DFT results

Crystal, System, Theory, Conduction band minimum below the vacuum level [eV]
AlP, "(110)-cut slab, thickness of about 10 Å, with substitution of the outermost P by N", GGA-PBEsol, 4.52